First-principles data

compound  symmetry  system  functional  remark  result
C  Fd-3m  Al on C's site next to a vacancy of C, charge 0, spin 1/2, about Cs symmetry, nucleus: C with 3 C at 1.50 to 1.52 Å and 1 Al at 2.02 Å, 3.0 Å from the atom with the most spin, mean of 2 alike  PBEsol on HSE06 geometries  -  isotropic ¹³C hyperfine coupling a 13.1 MHz; axial ¹³C hyperfine coupling b (A∥ = a + 2b) 5.14 MHz; net spin on the atom (in its Voronoi cell) 0.042 electrons
4H-SiC  No. 186  C-Mg pair (C_{Si}–Mg_{Si}), 4H polytype, charge 0, spin 1, on the hexagonal site of Si and the quasi-cubic site of Si, about C1 symmetry, nucleus: C with 3 C at 1.42 to 1.56 Å, part of the defect, 2.72 Å from the atom with the most spin  r2SCAN on HSE06 geometries  the ground state is unsure; in a test radical the isotropic part was over 25% off the all-electron value  isotropic ¹³C hyperfine coupling a 1.16 MHz; axial ¹³C hyperfine coupling b (A∥ = a + 2b) -1.74 MHz
hexagonal BN  -  C-C pair (C_{B}–C_{N}), at the measured lattice, charge -1, spin 1/2, about C2v symmetry, nucleus: C with 1 C at 1.40 Å and 2 N at 1.41 to 1.42 Å, part of the defect and with the most spin  HSE06  -  isotropic ¹³C hyperfine coupling a 63.7 MHz; axial ¹³C hyperfine coupling b (A∥ = a + 2b) 52.0 MHz; net spin on the atom (in its Voronoi cell) 0.429 electrons; net s spin on the atom (in its PAW sphere) 0.018 electrons; net p spin on the atom (in its PAW sphere) 0.272 electrons